According to PET-OMat-S (machine-learned potential), SrRh$_{2}$Ge$_{2}$ in I4/mmm has a volume of 19.6 Å³/atom.
At the PBE level, a (001)-oriented surface of rutile HfO$_{2}$ in P4$_{2}$/mnm (8.0 Å film) shows an electron affinity of 1.88 eV. Measurements on HfO2 (phase not stated) find an electron affinity of 2.5 eV.
At the PBEsol level, Cd$_{3}$ZnSe$_{2}$S$_{2}$ in Pmm2 shows a volume of 24.9 Å³/atom.
According to r2SCAN, a neutral gallium vacancy defect in ordered Ga$_{0.5}$Al$_{0.5}$P in R3m (28-atom cell) has a net spin moment of the cell of 3 μB and a largest spin moment on one atom of 0.277 μB.
According to PBE, CaAl$_{2}$Si$_{2}$ in P$\bar{3}$m1 has a density of states within about 0.2 eV of the Fermi level of 0.133 states/eV per atom.
According to LAK, MgCdZn$_{6}$O$_{8}$ in Cm (remark: doubtful: it includes the strain energy of another functional's geometry) has a formation energy of -1.87 eV/atom.
At the RPBE+SOC level, Au$_{2}$GaSn$_{2}$Bi in P$\bar{4}$m2 (remark: doubtful) shows a density of states within about 0.4 eV of the Fermi level of 0.509 states/eV per atom.
At the LDA level, an ultrathin sheet of MoPI in P6$_{3}$mc (5 layers) shows a density of states within about 0.2 eV of the Fermi level of 0.336 states/eV per atom.